Simulation summary

1. TiSi2C3 [P3m1]: r²SCAN G_Hill 95.09 GPa, Young's modulus E in the Hill approximation 246.6 GPa, C11 407.7 GPa, C12 105.8 GPa, C13 86.84 GPa